Calculations on trigonal HfTaTe4 (P-3m1, #164) with PBE+D3(BJ) yield a DOS near E_F (about ±0.4 eV) of 0.453 states/eV per atom.